DFT results

Crystal  Space group  System  Theory  Result
ReHg8As7P8  P1, no. 1  -  HSE06 hybrid DFT  calculated direct band gap 0.14 eV
Cu2ZnTiSe4  Pmn21, no. 31  (010) face  r2SCAN meta-GGA  IP 5.40 eV
MgTi2Rh3  P4/mmm, no. 123  -  r2SCAN meta-GGA  volume 14.8 Å^3/atom
Bi3GeSe6  Cmc21  (021) surface  r2SCAN meta-GGA  r2SCAN E_ads(H2, molecular) -0.06 eV